DFT results

crystal; symmetry; system; theory; result; lab value
monoclinic ordered Ta0.5Nb0.5W; P2/m; -3% strain along [100], no Poisson relaxation; GGA-PBE; electronic DOS in a window of about ±0.2 eV centered on the Fermi energy 0.624 states/eV per atom; -
monoclinic Nb3Ta3AsP5; Cm; uniaxial strain ∥ [001]: -1.2%; GGA-PBEsol; V/N 15.7 A^3/atom; -
monoclinic PdNiSi2; P21; -; GGA-PBEsol; heat of formation -0.43 eV atom⁻¹; -
orthorhombic ordered In0.75Al0.25P0.25Sb0.75; Pmm2; -; PET-OMAD-S (machine-learned potential); "G_Hill 22.75 GPa; Young's modulus (Voigt–Reuss–Hill average) 58.82 GPa"; -
Cr3SiP; Pnma; -; GGA-PBE; "a 8.955 Å; cell length b 2.984 Å; c 9.161 Å"; -
wurtzite ZnS; -; (0001) plane strained biaxially by +1%; GGA-PBE; low-frequency dielectric constant 9.4; unstrained ZnS (cubic, F-43m): static permittivity = 8.2 (single crystal, free (constant stress))
HfZrVRe3; P63mc; +3% biaxial strain in the (0001) plane; PET-OMat-S (machine-learned potential); "energy relative to the unstrained structure 36.09 meV/atom; average in-plane normal stress (+ tensile, − compressive) 10.92 GPa"; -
SrSn3O4; Cm; -; rev-vdW-DF2; "density ρ 5.904 g/cc; mean nearest-neighbour distance 2.178 Å; a 5.116 Å; cell length b 4.800 Å; c 11.64 Å; β angle of the conventional unit cell 92.67 °"; -